HSEsol run on Mg₃Sc₂GeS₄ in Cm finished: cell volume per atom = 18.3 Å^3/atom
r2SCAN run on Ca₆FeCrN₆ in Amm2 finished: enthalpy of formation = -1.01 eV atom⁻¹
r2SCAN+rVV10, harmonic run on ScGe₆Te₂ in R3̄m finished: r2SCAN-calculated lowest optical vibrational frequency at Γ (minus sign for imaginary modes) = 19 1/cm, highest zone-centre mode frequency from r²SCAN, neglecting LO–TO splitting = 290 1/cm, lowest r2SCAN phonon frequency at zone-boundary points q = G/2 (negative if imaginary) = 9 1/cm, r²SCAN minimum phonon frequency (negative if imaginary, otherwise set to 0) = 0 1/cm, highest frequency in the r²SCAN phonon dispersion = 290 1/cm, first moment of the normalized r2SCAN phonon density of states = 169 1/cm
r2SCAN, against HSE06's band edges run on BaAl2O4 in P6322, N on O's site finished: donor energy level below the bottom of the conduction band = 4.14 eV, depth of the deepest energy level introduced by nitrogen = 2.80 eV, E_A − E_V = 2.81 eV